Compound  Space group  Case  Functional  Remark  net moment change [μB]
Zr5Al4  P63/mcm  neutral Zr vacancy, site 4d at 1/3 2/3 0, Zr-rich  r2SCAN  ends as Al on Zr's site, 4.9 Å from a vacancy of Al  0.0